Relaxed structures from a DFT study of these cases:
- C on Ga's site with added H near the interface of Si3N4 on the polar faces of GaN
- C on Ga's site near the interface of Si3N4 on the polar faces of GaN

They can include metastable forms and reference structures, such as a clean host or a free molecule. Learned potentials proposed many of the starting structures, and made any amorphous part.

A periodic cell (CGa74H22N146Si50, charge +3, net moment 1 μB), relaxed in r2SCAN:
293
Lattice="11.4786 0 0 -0.4415 11.4701 0 -0.2932 -0.2245 23.9293" pbc="T T T"
H 7.166 10.295 0.017
N 10.154 1.232 0.435
N 0.027 6.617 0.538
N 9.179 4.395 0.688
N 6.986 1.963 0.808
N 3.835 2.708 0.842
N 0.757 3.558 0.838
N 6.122 4.973 0.768
N 2.163 8.847 0.815
N 10.527 9.627 0.765
N 4.295 11.091 0.782
N 1.681 0.433 0.853
N 3.051 5.762 0.875
N 8.282 7.339 0.916
N 5.25 8.07 0.884
N 7.392 10.396 0.998
Ga 8.732 2.492 1.238
Ga 0.391 1.676 1.344
Ga 1.777 7.019 1.341
Ga 10.116 7.819 1.297
Ga 0.837 10.174 1.343
Ga 9.207 10.97 1.261
Ga 6.515 0.272 1.443
Ga 3.372 0.899 1.447
Ga 5.683 3.168 1.406
Ga 10.943 4.861 1.412
Ga 4.748 6.254 1.405
Ga 2.575 4.07 1.462
Ga 7.835 5.543 1.453
Ga 6.982 8.606 1.538
Ga 3.911 9.335 1.474
N 0.349 1.732 3.341
N 8.79 2.492 3.273
N 10.96 4.814 3.341
N 1.685 7.073 3.338
N 10.085 7.814 3.271
N 0.81 10.11 3.34
N 9.195 10.937 3.258
N 6.519 0.191 3.404
N 3.468 0.941 3.412
N 5.646 3.25 3.376
N 2.562 3.988 3.413
N 7.864 5.529 3.379
N 4.806 6.308 3.384
N 3.902 9.36 3.402
N 6.985 8.601 3.452
Ga 10.501 9.626 3.839
Ga 1.677 0.443 3.942
Ga 7.007 1.988 3.949
Ga 10.084 1.225 3.961
Ga 3.897 2.727 4.025
Ga 0.798 3.5 3.991
Ga 9.202 4.251 3.973
Ga 6.09 5.019 4.012
Ga 3.019 5.792 3.964
Ga -0.059 6.585 3.972
Ga 8.324 7.315 3.971
Ga 5.211 8.073 4.043
Ga 2.123 8.84 3.968
Ga 7.436 10.416 3.966
Ga 4.336 11.149 4.049
N 10.484 9.608 5.798
N 7.013 1.972 5.935
N 9.21 4.252 5.938
N 3.01 5.795 5.943
N -0.077 6.573 5.949
N 8.309 7.326 5.937
N 2.119 8.853 5.945
N 7.442 10.395 5.946
N 1.681 0.422 5.977
N 10.105 1.191 5.967
N 3.898 2.731 5.989
N 0.804 3.497 5.966
N 6.105 5.027 5.963
N 5.196 8.094 5.988
N 4.34 11.153 6.01
Ga 10.068 7.852 6.431
Ga 0.754 10.091 6.386
Ga 9.21 10.87 6.471
Ga 6.563 0.2 6.596
Ga 3.449 0.955 6.61
Ga 0.391 1.72 6.608
Ga 8.768 2.466 6.582
Ga 5.681 3.235 6.58
Ga 2.578 4.017 6.594
Ga 10.968 4.778 6.574
Ga 7.875 5.531 6.55
Ga 4.772 6.292 6.59
Ga 1.707 7.067 6.569
Ga 6.969 8.611 6.554
Ga 3.872 9.373 6.603
N 8.828 2.414 8.543
N 5.727 3.248 8.539
N 10.977 4.862 8.532
N 7.921 5.589 8.492
N 4.777 6.293 8.543
N 1.698 7.104 8.519
N 10.08 8.178 8.503
N 6.941 8.616 8.5
N 0.258 9.869 8.491
N 6.618 0.159 8.566
N 3.502 0.991 8.585
N 0.43 1.731 8.611
N 2.584 4.026 8.566
N 3.796 9.39 8.553
C 10.374 9.518 8.622
N 9.436 10.553 8.554
H 0.236 10.872 8.672
Ga 9.214 4.282 9.132
Ga -0.057 6.672 9.147
Ga 8.285 7.394 9.13
Ga 5.179 8.09 9.148
Ga 10.166 1.16 9.245
Ga 7.033 1.959 9.2
Ga 3.975 2.823 9.229
Ga 6.152 5.046 9.159
Ga 3.012 5.811 9.209
Ga 7.48 10.318 9.218
Ga 4.357 11.136 9.207
Ga 0.822 3.606 9.256
Ga 2.084 8.82 9.273
Ga 1.882 0.881 9.52
N 9.203 4.348 11.042
N -0.082 6.694 11.042
N 8.374 7.413 11.021
N 10.075 1.235 11.143
N 6.154 5.016 11.103
N 5.239 8.073 11.074
N 4.3 11.116 11.132
N 7.007 1.974 11.156
N 3.919 2.785 11.184
N 0.825 3.562 11.242
N 2.995 5.833 11.152
N 2.123 8.885 11.186
N 7.473 10.406 11.157
N 1.758 0.502 11.348
N 10.589 9.822 11.585
Ga 6.518 0.164 11.729
Ga 8.785 2.571 11.703
Ga 10.947 4.918 11.655
Ga 7.893 5.651 11.713
Ga 4.802 6.273 11.711
Ga 7.007 8.602 11.714
Ga 5.703 3.247 11.789
Ga 1.658 7.087 11.83
Ga 10.109 8.01 11.761
Ga 3.93 9.306 11.775
Ga 3.561 0.994 11.942
Ga 0.326 1.758 11.911
Ga 2.612 4.078 11.931
Ga 9.178 10.988 11.953
Ga 0.893 10.127 12.099
H 0.189 1.549 13.433
H 3.777 1.153 13.503
N 8.961 2.946 13.548
N 6.134 0.01 13.554
N 10.8 5.197 13.579
N 8.071 5.764 13.626
N 5.007 6.108 13.603
N 9.988 7.777 13.65
N 6.989 8.273 13.589
N 1.406 7.133 13.745
N 4.067 8.684 13.744
N 2.977 4.258 13.822
N 5.603 3.146 13.879
N 9.04 0.007 13.963
H -0.014 4.521 13.988
N 1.619 9.83 13.989
H 6.575 3.398 14.102
Si 9.153 4.57 14.08
H 4.268 9.617 14.139
Si 8.4 7.405 14.164
Si 5.501 7.617 14.202
Si -0.22 6.829 14.281
Si 4.593 4.653 14.376
H 0.463 2.671 14.477
Si 2.397 8.34 14.503
H 9.345 10.975 14.502
Si 5.645 1.336 14.593
Si 6.983 11.178 14.639
Si 8.854 1.718 14.726
N 0.554 3.424 15.162
N 7.275 1.382 15.303
Si 2.163 3.937 15.3
Si 0.912 10.602 15.269
N 1.533 0.816 15.501
N 9.205 4.332 15.747
N 10.685 10.649 15.681
N 4.67 0.484 15.899
N 10.113 1.846 15.918
N 3.35 2.774 15.885
N 5.697 7.65 15.909
N 8.466 7.845 15.867
N 6.594 10.171 15.933
N -0.381 6.784 16.026
N 4.735 4.84 16.1
Si 10.615 3.471 16.188
N 2.813 8.038 16.182
Si -0.093 0.807 16.291
Si 3.033 1.178 16.272
H 9.023 5.117 16.358
N 1.965 5.275 16.414
Si 7.044 8.585 16.453
Si 9.808 7.582 16.906
Si 4.386 7.935 16.911
N 1.298 10.035 16.907
Si 5.28 10.871 16.925
Si 4.575 3.355 17.001
H 6.452 2.068 17.081
Si 3.463 5.41 17.213
Si 0.502 5.757 17.168
Si -0.357 10.197 17.303
N 4.253 9.587 17.529
N 11.08 4.215 17.625
Si 2.518 9.173 17.613
N 5.715 2.362 17.73
H 6.814 6.043 17.849
N 2.608 1.352 17.922
N 10.307 8.915 17.945
N -0.132 0.316 18.011
N 9.405 6.439 18.106
N 4.082 6.704 18.113
N 6.858 0.119 18.177
N 3.509 4.001 18.198
N 7.091 8.765 18.162
H 2.024 0.622 18.307
H 8.751 2.137 18.648
N 0.609 6.749 18.598
Si 7.934 5.983 18.801
Si 2.676 2.723 18.941
Si 7.377 10.361 18.887
N 9.648 2.203 19.123
Si 10.069 3.881 19.064
Si 5.92 1.267 19.165
N 8.364 4.422 19.346
N 2.117 8.848 19.342
Si 10.368 0.686 19.422
Si 10.578 6.502 19.386
N 8.985 10.672 19.504
Si 10.112 9.305 19.641
Si 6.51 8.132 19.725
Si 4.288 6.281 19.838
Si 1.615 7.266 19.938
N 4.984 -0.074 19.959
N 1.307 3.023 19.966
N 3.827 2.295 20.114
N 10.938 4.972 20.089
N 5.437 4.899 20.163
N 2.575 5.859 20.276
N 7.517 6.87 20.255
N 9.894 7.772 20.329
N 4.906 7.922 20.286
N 6.649 9.756 20.326
N 6.406 2.466 20.379
Si 7.127 4.023 20.443
N 2.146 0.315 20.498
Si 1.138 4.648 20.62
N -0.026 9.877 20.61
Si 1.724 10.06 20.586
Si 3.779 0.736 20.794
Si 4.903 3.363 20.763
Si 4.787 9.733 20.812
N 10.993 0.931 21.136
Si 1.133 1.59 21.055
H -0.392 10.682 21.138
N 0.679 7.357 21.546
Si 8.692 7.37 21.499
H 0.17 8.241 21.529
N 3.137 9.87 21.685
Si 7.265 10.099 21.925
N 8.364 0.288 22.142
N 7.361 4.298 22.18
N 0.783 4.825 22.328
N 8.209 8.748 22.34
N 4.513 3.635 22.416
N 9.543 6.021 22.37
N 5.533 10.146 22.414
H 7.558 0.835 22.471
N 4.077 0.937 22.472
Si 9.803 1.261 22.487
N 1.675 2.293 22.54
N 10.121 3.033 22.518
H 5.494 6.118 22.569
Si -0.168 6.222 22.646
Si 8.966 4.388 22.838
Si 5.783 4.719 22.945
Si 3.426 2.402 23.046
Si 0.381 3.346 23.041
Si 4.05 10.826 22.959
H 1.94 8.62 23.722
H 10.16 9.385 23.672
H 7.914 7.26 23.835
H 4.993 7.895 23.793

A periodic cell (CGa74H22N146Si50, charge +3, net moment 1 μB), relaxed in r2SCAN:
293
Lattice="11.4786 0 0 -0.4415 11.4701 0 -0.2932 -0.2245 23.9293" pbc="T T T"
H 7.183 10.294 0.025
N 10.156 1.229 0.442
N 0.032 6.615 0.543
N 9.181 4.394 0.693
N 1.684 0.432 0.849
N 6.988 1.961 0.814
N 3.837 2.706 0.846
N 0.76 3.555 0.841
N 6.127 4.971 0.772
N 2.17 8.844 0.813
N 10.532 9.624 0.768
N 4.297 11.088 0.788
N 3.056 5.76 0.881
N 8.288 7.338 0.921
N 5.255 8.068 0.889
N 7.399 10.395 1.008
Ga 8.735 2.491 1.24
Ga 0.395 1.672 1.347
Ga 1.783 7.019 1.345
Ga 10.123 7.817 1.302
Ga 0.845 10.172 1.34
Ga 9.215 10.967 1.271
Ga 6.518 0.269 1.445
Ga 5.684 3.166 1.409
Ga 10.948 4.86 1.413
Ga 4.753 6.252 1.408
Ga 3.373 0.896 1.451
Ga 2.578 4.068 1.465
Ga 7.839 5.543 1.457
Ga 6.987 8.602 1.541
Ga 3.915 9.332 1.481
N 0.348 1.727 3.345
N 8.789 2.492 3.279
N 10.964 4.811 3.34
N 1.694 7.073 3.342
N 10.097 7.811 3.277
N 0.824 10.108 3.331
N 9.206 10.927 3.273
N 6.522 0.188 3.407
N 3.467 0.934 3.414
N 5.645 3.247 3.379
N 2.565 3.984 3.415
N 7.867 5.53 3.384
N 4.813 6.303 3.387
N 3.908 9.353 3.409
N 6.992 8.597 3.455
Ga 10.528 9.619 3.848
Ga 7.004 1.987 3.95
Ga 1.675 0.436 3.952
Ga 10.081 1.224 3.959
Ga 3.896 2.718 4.028
Ga 0.799 3.496 3.99
Ga 9.207 4.255 3.972
Ga 6.094 5.014 4.016
Ga 3.025 5.788 3.965
Ga -0.047 6.578 3.974
Ga 8.337 7.317 3.976
Ga 5.218 8.068 4.046
Ga 2.125 8.842 3.984
Ga 7.437 10.412 3.961
Ga 4.337 11.144 4.053
N 10.53 9.596 5.808
N 7.004 1.974 5.938
N 9.214 4.262 5.937
N 3.021 5.785 5.941
N -0.057 6.558 5.947
N 8.333 7.333 5.946
N 7.445 10.393 5.946
N 1.666 0.429 5.973
N 10.081 1.187 5.978
N 3.892 2.715 5.991
N 0.801 3.492 5.963
N 6.111 5.017 5.969
N 5.212 8.085 5.992
N 2.125 8.853 5.959
N 4.342 11.145 6.011
Ga 10.104 7.842 6.436
Ga 9.226 10.84 6.415
Ga 7.876 5.54 6.547
Ga 0.781 10.107 6.475
Ga 6.561 0.2 6.591
Ga 3.435 0.939 6.622
Ga 0.368 1.721 6.602
Ga 8.752 2.484 6.565
Ga 5.663 3.228 6.592
Ga 2.577 4.008 6.588
Ga 10.975 4.774 6.582
Ga 4.779 6.285 6.592
Ga 1.724 7.059 6.576
Ga 6.982 8.609 6.552
Ga 3.883 9.361 6.609
N 8.731 2.553 8.533
N 10.985 4.843 8.546
N 7.893 5.639 8.491
N 4.793 6.289 8.544
N 1.74 7.062 8.522
N 10.236 8.129 8.51
N 6.978 8.638 8.503
N 9.563 10.398 8.501
N 6.607 0.176 8.565
N 3.373 0.9 8.587
N 0.371 1.743 8.599
N 5.656 3.226 8.552
N 2.591 4.012 8.555
N 3.816 9.357 8.555
C 10.607 9.449 8.635
N 0.439 9.927 8.579
H 10.054 11.259 8.73
Ga 9.188 4.399 9.145
Ga 8.324 7.425 9.134
Ga 5.195 8.082 9.149
Ga 6.976 1.98 9.214
Ga 3.879 2.719 9.226
Ga 6.127 5.025 9.165
Ga 3.038 5.789 9.213
Ga -0.003 6.637 9.159
Ga 7.432 10.336 9.243
Ga 4.308 11.121 9.191
Ga 1.616 0.412 9.333
Ga 0.871 3.586 9.262
Ga 2.068 8.809 9.256
Ga 10.145 1.694 9.388
N 8.382 7.415 11.024
N 9.196 4.356 11.057
N 6.152 5 11.111
N -0.072 6.676 11.056
N 5.253 8.065 11.076
N 4.294 11.098 11.115
N 10.055 1.293 11.19
N 6.988 1.975 11.167
N 3.892 2.757 11.176
N 0.826 3.551 11.245
N 3.006 5.813 11.158
N 2.126 8.859 11.187
N 7.468 10.419 11.161
N 1.706 0.424 11.259
N 10.573 9.816 11.583
Ga 6.488 0.166 11.732
Ga 10.953 4.907 11.673
Ga 7.881 5.659 11.729
Ga 4.805 6.266 11.716
Ga 7.012 8.602 11.72
Ga 8.73 2.604 11.763
Ga 5.66 3.232 11.784
Ga 1.671 7.071 11.837
Ga 10.118 8 11.767
Ga 3.924 9.29 11.766
Ga 3.486 0.953 11.867
Ga 0.382 1.727 11.898
Ga 2.614 4.06 11.932
Ga 9.177 10.994 11.94
Ga 0.889 10.109 12.093
H 3.663 1.084 13.436
H 0.245 1.53 13.423
N 6.128 0.017 13.559
N 8.937 2.964 13.588
N 10.795 5.195 13.594
N 8.068 5.776 13.64
N 5.013 6.105 13.609
N 6.993 8.282 13.594
N 9.997 7.778 13.657
N 4.068 8.68 13.745
N 2.978 4.257 13.829
N 1.414 7.117 13.755
N 5.589 3.132 13.883
N 9.038 0.016 13.96
H -0.022 4.517 14.008
N 1.605 9.812 13.995
H 6.567 3.381 14.086
Si 9.147 4.587 14.11
H 4.266 9.616 14.134
Si 8.407 7.417 14.173
Si 5.503 7.619 14.207
Si -0.214 6.827 14.291
Si 4.596 4.652 14.383
H 0.466 2.667 14.485
Si 2.398 8.333 14.508
H 9.343 10.98 14.496
Si 5.653 1.335 14.609
Si 6.981 11.173 14.639
Si 8.851 1.717 14.746
N 0.553 3.422 15.168
N 7.275 1.375 15.318
Si 2.16 3.94 15.308
Si 0.907 10.595 15.273
N 1.531 0.81 15.508
N 10.681 10.647 15.69
N 9.208 4.344 15.773
N 4.669 0.487 15.902
N 10.115 1.847 15.928
N 3.345 2.777 15.892
N 5.701 7.649 15.913
N 8.471 7.853 15.874
N 6.594 10.17 15.936
N -0.378 6.786 16.035
N 4.737 4.837 16.106
Si 10.617 3.472 16.2
N 2.816 8.035 16.188
Si -0.093 0.804 16.3
Si 3.031 1.176 16.274
H 9.046 5.127 16.393
N 1.966 5.277 16.421
Si 7.046 8.585 16.46
Si 9.812 7.584 16.915
Si 4.388 7.935 16.916
N 1.298 10.031 16.913
Si 5.282 10.871 16.931
Si 4.577 3.355 17.009
H 6.457 2.071 17.091
Si 3.465 5.411 17.219
Si 0.505 5.759 17.178
Si -0.356 10.196 17.312
N 4.253 9.588 17.532
N 11.089 4.214 17.636
Si 2.519 9.17 17.619
N 5.716 2.362 17.736
N 2.611 1.351 17.926
H 6.818 6.04 17.853
N -0.129 0.317 18.018
N 10.308 8.915 17.954
N 9.407 6.437 18.111
N 4.086 6.703 18.119
N 6.859 0.119 18.182
N 3.509 3.999 18.202
N 7.091 8.765 18.167
H 2.021 0.624 18.306
N 0.611 6.75 18.607
H 8.747 2.139 18.67
Si 7.935 5.983 18.808
Si 2.678 2.721 18.948
Si 7.379 10.36 18.894
N 9.652 2.203 19.13
Si 10.072 3.881 19.073
Si 5.921 1.265 19.172
N 2.12 8.847 19.348
Si 10.37 0.684 19.43
N 8.367 4.421 19.352
Si 10.578 6.505 19.393
N 8.986 10.672 19.511
Si 6.511 8.129 19.732
Si 10.114 9.302 19.652
Si 4.291 6.28 19.845
Si 1.618 7.266 19.949
N 4.986 -0.076 19.964
N 1.309 3.022 19.971
N 3.831 2.293 20.117
N 10.941 4.973 20.096
N 5.438 4.896 20.169
N 2.578 5.857 20.28
N 7.515 6.866 20.261
N 9.898 7.771 20.336
N 4.907 7.921 20.292
N 6.65 9.754 20.332
N 6.41 2.465 20.384
Si 7.13 4.023 20.448
N 2.149 0.315 20.502
Si 1.141 4.647 20.625
N -0.022 9.877 20.617
Si 1.726 10.06 20.591
Si 3.782 0.733 20.8
Si 4.906 3.361 20.768
Si 4.789 9.731 20.818
N 10.996 0.929 21.142
Si 1.136 1.589 21.06
H -0.386 10.684 21.143
Si 8.695 7.369 21.5
H 0.175 8.238 21.536
N 0.691 7.358 21.558
N 3.14 9.87 21.69
Si 7.266 10.096 21.931
N 8.366 0.286 22.148
N 7.364 4.297 22.185
N 0.787 4.823 22.333
N 8.21 8.746 22.345
N 4.516 3.633 22.422
N 9.547 6.02 22.375
N 5.535 10.144 22.42
H 7.56 0.834 22.475
N 4.08 0.935 22.477
Si 9.805 1.259 22.493
N 1.678 2.292 22.544
N 10.124 3.031 22.523
H 5.495 6.117 22.574
Si -0.163 6.222 22.65
Si 8.969 4.387 22.842
Si 5.786 4.717 22.95
Si 0.384 3.344 23.045
Si 4.052 10.824 22.965
Si 3.428 2.4 23.051
H 1.95 8.613 23.721
H 10.16 9.383 23.675
H 7.923 7.259 23.84
H 4.997 7.895 23.797

A periodic cell (CGa74H22N146Si50, charge +3, net moment 1 μB), relaxed in r2SCAN:
293
Lattice="11.4786 0 0 -0.4415 11.4701 0 -0.2932 -0.2245 23.9293" pbc="T T T"
H 7.119 10.282 0.012
N 10.146 1.236 0.443
N 0.027 6.627 0.539
N 9.17 4.406 0.68
N 10.524 9.624 0.733
N 6.969 1.965 0.794
N 3.833 2.718 0.832
N 0.75 3.564 0.848
N 6.12 4.981 0.766
N 2.167 8.849 0.8
N 4.293 11.091 0.779
N 1.67 0.446 0.946
N 3.053 5.781 0.861
N 8.283 7.349 0.918
N 5.25 8.077 0.891
N 7.378 10.394 0.985
Ga 8.711 2.51 1.207
Ga 9.195 10.954 1.224
Ga 0.373 1.693 1.347
Ga 1.776 7.027 1.346
Ga 10.114 7.826 1.302
Ga 0.829 10.155 1.316
Ga 6.514 0.275 1.442
Ga 3.396 0.912 1.432
Ga 5.679 3.178 1.402
Ga 2.587 4.089 1.437
Ga 10.931 4.888 1.39
Ga 4.747 6.262 1.405
Ga 7.83 5.556 1.452
Ga 6.981 8.607 1.547
Ga 3.908 9.338 1.48
N 8.757 2.523 3.239
N 9.188 10.911 3.224
N 10.94 4.853 3.318
N 1.686 7.077 3.349
N 10.085 7.833 3.278
N 0.809 10.08 3.306
N 6.527 0.194 3.404
N 3.501 0.949 3.391
N 0.337 1.748 3.442
N 5.638 3.262 3.373
N 2.585 4.006 3.387
N 7.862 5.544 3.382
N 4.81 6.315 3.386
N 3.898 9.362 3.41
N 6.985 8.602 3.461
Ga 1.728 0.39 3.833
Ga 9.985 1.207 3.864
Ga 0.81 3.603 3.909
Ga 10.511 9.635 3.863
Ga 6.985 1.998 3.952
Ga 3.896 2.732 4.029
Ga 9.194 4.267 3.971
Ga 6.091 5.027 4.021
Ga 3.028 5.807 3.972
Ga -0.064 6.613 3.99
Ga 8.334 7.326 3.992
Ga 2.119 8.842 3.997
Ga 7.434 10.411 3.975
Ga 5.212 8.078 4.052
Ga 4.347 11.147 4.058
N 10.515 9.64 5.822
N 1.695 0.42 5.901
N 10.023 1.186 5.882
Ga 0.343 1.729 5.873
N 6.998 1.979 5.933
N 0.804 3.553 5.908
N 9.212 4.259 5.934
N 3.01 5.796 5.948
N 3.884 2.728 5.991
N 6.11 5.026 5.972
N -0.08 6.588 5.965
N 8.335 7.342 5.96
N 5.203 8.093 5.995
N 2.107 8.875 5.97
N 7.451 10.401 5.953
N 4.336 11.154 6.011
Ga 10.093 7.896 6.49
Ga 0.762 10.133 6.506
Ga 9.221 10.87 6.501
Ga 6.56 0.201 6.601
Ga 3.435 0.951 6.629
Ga 8.748 2.484 6.583
Ga 5.665 3.234 6.598
Ga 2.576 4.017 6.608
Ga 10.96 4.795 6.597
Ga 7.88 5.543 6.563
Ga 4.775 6.292 6.601
Ga 1.71 7.076 6.587
Ga 6.978 8.615 6.564
Ga 3.874 9.369 6.618
H 0.645 1.739 7.859
N 8.813 2.414 8.535
N 10.99 4.861 8.549
N 7.929 5.591 8.503
N 4.789 6.281 8.55
N 1.72 7.083 8.53
N 10.196 8.288 8.539
N 6.97 8.618 8.507
N 6.613 0.15 8.565
N 3.383 0.893 8.593
N 5.672 3.211 8.554
N 2.573 4.009 8.569
N 3.808 9.357 8.56
N 0.42 10.045 8.595
N 9.511 10.635 8.56
C 10.536 9.652 8.686
N 0.429 1.749 8.848
Ga 9.223 4.278 9.14
Ga 8.327 7.413 9.137
Ga 10.121 1.132 9.248
Ga 7.013 1.953 9.2
Ga 3.882 2.716 9.233
Ga 6.142 5.016 9.163
Ga 3.026 5.792 9.217
Ga -0.038 6.689 9.163
Ga 5.192 8.08 9.153
Ga 7.497 10.324 9.221
Ga 4.332 11.117 9.193
Ga 0.848 3.613 9.333
Ga 2.053 8.828 9.262
Ga 1.673 0.354 9.418
N 9.205 4.33 11.049
N 8.381 7.395 11.026
N 6.154 4.989 11.107
N -0.077 6.673 11.057
N 5.249 8.051 11.079
N 4.301 11.089 11.12
N 10.069 1.222 11.151
N 7.005 1.956 11.156
N 3.901 2.749 11.186
N 3.004 5.802 11.166
N 2.124 8.853 11.193
N 7.477 10.393 11.156
N 1.734 0.409 11.335
N 0.828 3.555 11.293
N 10.583 9.796 11.592
Ga 6.509 0.144 11.719
Ga 8.785 2.554 11.711
Ga 10.945 4.903 11.676
Ga 7.892 5.632 11.713
Ga 4.809 6.253 11.712
Ga 7.013 8.589 11.714
Ga 5.685 3.216 11.772
Ga 1.666 7.065 11.835
Ga 10.112 7.988 11.768
Ga 3.926 9.282 11.765
Ga 3.515 0.947 11.895
Ga 0.351 1.708 11.887
Ga 2.619 4.046 11.935
Ga 9.181 10.975 11.957
Ga 0.891 10.093 12.123
H 0.202 1.54 13.419
N 6.138 -0.014 13.548
H 3.77 1.112 13.465
N 8.945 2.936 13.558
N 10.786 5.186 13.594
N 8.063 5.754 13.63
N 5.005 6.091 13.611
N 6.989 8.262 13.591
N 9.99 7.763 13.658
N 4.064 8.662 13.747
N 1.413 7.095 13.757
N 5.602 3.123 13.883
N 2.997 4.231 13.852
N 9.042 -0.009 13.968
H -0.029 4.507 13.997
N 1.608 9.79 14.008
H 6.583 3.363 14.084
Si 9.14 4.558 14.092
H 4.261 9.599 14.136
Si 8.4 7.395 14.169
Si 5.5 7.609 14.206
Si -0.223 6.813 14.292
Si 4.625 4.637 14.392
H 0.465 2.668 14.475
Si 2.398 8.312 14.514
H 9.347 10.96 14.507
Si 5.649 1.311 14.58
Si 6.985 11.156 14.637
Si 8.851 1.701 14.728
N 0.548 3.417 15.167
N 7.272 1.361 15.301
Si 2.143 3.948 15.326
Si 0.911 10.581 15.28
N 1.537 0.798 15.501
N 10.685 10.637 15.69
N 9.195 4.322 15.76
N 4.669 0.483 15.893
N 10.113 1.836 15.919
N 3.328 2.783 15.901
N 5.697 7.637 15.912
N 8.465 7.838 15.871
N 6.591 10.157 15.935
N -0.38 6.778 16.035
N 4.748 4.827 16.112
Si 10.607 3.462 16.195
N 2.815 8.022 16.194
Si -0.095 0.796 16.29
Si 3.036 1.162 16.263
H 9.022 5.11 16.371
N 1.965 5.279 16.428
Si 7.043 8.572 16.459
Si 9.807 7.577 16.913
Si 4.389 7.93 16.918
N 1.3 10.026 16.919
Si 5.285 10.864 16.928
Si 4.589 3.352 17.017
H 6.452 2.053 17.078
Si 3.467 5.408 17.223
Si 0.496 5.758 17.184
Si -0.356 10.189 17.315
N 4.252 9.584 17.528
N 11.083 4.208 17.629
Si 2.518 9.162 17.624
N 5.719 2.347 17.73
H 6.817 6.035 17.848
N 2.609 1.352 17.915
N -0.125 0.315 18.013
N 10.306 8.908 17.95
N 9.404 6.427 18.105
N 4.091 6.697 18.121
N 6.863 0.111 18.179
N 3.508 3.99 18.195
N 7.086 8.755 18.166
H 1.964 0.65 18.258
N 0.608 6.747 18.611
H 8.746 2.135 18.658
Si 7.932 5.983 18.806
Si 2.676 2.717 18.947
Si 7.381 10.349 18.89
N 9.648 2.199 19.123
Si 10.066 3.88 19.068
Si 5.93 1.256 19.171
N 8.362 4.417 19.346
N 2.122 8.84 19.349
Si 10.365 0.679 19.42
Si 10.569 6.506 19.393
N 8.987 10.666 19.507
Si 6.509 8.117 19.735
Si 10.116 9.289 19.655
Si 4.289 6.277 19.849
N 4.988 -0.077 19.961
N 1.307 3.02 19.968
Si 1.614 7.262 19.956
N 3.825 2.29 20.117
N 10.935 4.97 20.093
N 5.431 4.89 20.166
N 2.575 5.848 20.275
N 7.502 6.851 20.262
N 9.903 7.767 20.335
N 4.901 7.92 20.293
N 6.649 9.748 20.329
N 6.408 2.462 20.381
Si 7.122 4.027 20.441
N 2.147 0.316 20.496
Si 1.133 4.647 20.62
N -0.02 9.881 20.608
Si 1.723 10.059 20.585
Si 3.779 0.729 20.794
Si 4.904 3.356 20.762
Si 4.788 9.727 20.813
N 10.991 0.932 21.136
Si 1.132 1.588 21.053
H -0.382 10.693 21.124
Si 8.695 7.37 21.481
H 0.176 8.229 21.531
N 0.713 7.361 21.572
N 3.14 9.876 21.684
Si 7.269 10.09 21.926
N 8.366 0.285 22.148
N 7.357 4.299 22.179
N 0.783 4.821 22.333
N 8.21 8.743 22.34
N 4.512 3.636 22.415
N 9.548 6.023 22.37
N 5.536 10.144 22.416
H 7.558 0.832 22.469
N 4.073 0.936 22.474
Si 9.802 1.264 22.475
N 1.667 2.284 22.547
N 10.117 3.034 22.522
H 5.488 6.123 22.566
Si -0.161 6.229 22.64
Si 8.963 4.399 22.829
Si 5.781 4.725 22.94
Si 3.426 2.405 23.037
Si 0.375 3.344 23.041
Si 4.052 10.825 22.954
H 10.144 9.359 23.641
H 1.955 8.599 23.708
H 7.92 7.279 23.836
H 4.995 7.905 23.8
